Computed values

| formula | system | functional | remark | result |
|---|---|---|---|---|
| hydroxyl-covered monoclinic HfO₂(001) with a bridging OH density of 7.6 × 10¹⁴ cm⁻² | surface Hf atom (bonded to 6 O, and to N of the adsorbate; 1.1 Å below the adsorbate-free surface's top heavy atom) beside intact adsorbed N2H4, coverage 0.95 per nm² | HSE06 ΔSCF on r²SCAN+rVV10 geometries | its lab check passed, but had no case like this; less sure for a transition metal in a compound | XPS chemical shift of Hf 4f7/2 from the substrate component -0.01 eV |
| Mo(110) slab with a p(2×1) array of O adatoms in threefold-coordinated hollows (½ monolayer) | Hf atom (in C12H27HfO3; bonded to 3 O, and to 2 O of the surface) of reacted Hf(OtBu)4 (split into C12H27HfO3 (on O) and C4H9O (on Mo)), coverage 0.55 per nm² | RPBE ΔSCF on r²SCAN+rVV10 geometries | not checked against measurements; other products may be lower; less sure for a transition metal in a compound | core-level Hf 4f7/2 binding-energy shift (relative to Hf bonded to 4 O in gaseous Hf(OtBu)4, after adding the adsorbate-free surface's work function) -0.10 eV |